{"compound": "a-InGaZnO₄ with OH coverage of 6.9 nm⁻²", "system": "F atom (bonded to Ga and Zn of the surface) of reacted F2 (split into F (on Ga and Zn) and F (on Ga)), surface concentration Γ = 0.86 nm⁻²", "method": "r2SCAN+rVV10", "remark": "one small patch, and a learned potential made the glass; the surface is metastable, as it has a lower form; other products may be lower", "bond length F-Ga (to the surface) [Å]": 1.97, "bond length F-Zn (to the surface) [Å]": 2.09, "height above the adsorbate-free surface's top heavy atom [Å]": -0.2}